Calculated properties

1. Ba2WTiO6 [Fm-3m]: HISS computed band gap Eg 0.00 eV
2. ordered WVS2.5Te1.5 [Pm]: OFR2 computed band gap Eg 0.00 eV
3. HfHgS2 [R-3m]: DFT-PBEsol computed band gap Eg 0.15 eV
4. Au3CuInBi [P3m1]: M06-SX computed band gap Eg 0.00 eV
5. LiZnInSe3 [Cm]: DFT-HSE06 computed band gap Eg 2.33 eV
6. CsKTeF6 [P312], [0001]–[11-20] shear strain: +3.6%: DD-RSH-CAM computed band gap Eg 8.46 eV
7. GeMg3O4 [R-3m]: DFT-r2SCAN computed band gap Eg 2.00 eV
8. WCl3Br [C2/m]: HSE06+D3 computed band gap Eg 1.24 eV
9. YCu2BiO2Se2 [Cmm2], 15 GPa: vdW-DF-cx computed band gap Eg 1.44 eV
10. Cd5OTe4 [I-4m2], at 1 GPa: DFT-HSE06 computed band gap Eg 1.26 eV
11. Ca2W2N5 [C2/m], [010]–[001] shear strain: +3%: DFT-PBEsol computed band gap Eg 0.00 eV
12. ordered LaLiSi0.25Ge0.75 [C2], at the lattice parameters of La4Zn4SiGe3: DFT-HSE06 computed band gap Eg 0.00 eV